Fe7Rh (No. 229) | r²SCAN | atomic volume: 12.2 Å³/atom
Ca2Cu(AsO4)2·2H2O (No. 14) | r2SCAN+U | atomic volume: 10.7 Å³/atom